1. cubic palladium (Pd) in Fm-3m, tensile axis ∥ [111], all other σ$_{ij}$ = 0: r²SCAN (remark: not checked against measurements; a lower, probably false magnetic state was set aside; approximate; only a few wavevectors were tested) true stress at the first instability (an elastic one) 11.9 GPa, engineering tensile strain at the first instability 8.0 %
2. cubic cadmium telluride (CdTe) in F-43m, uniaxial deformation normal to the (100) planes, Poisson effect suppressed: r²SCAN (remark: not checked against measurements; approximate; only a few wavevectors were tested) true stress at the first instability (by a soft phonon) 9.44 GPa, engineering tensile strain at the first instability 26.0 %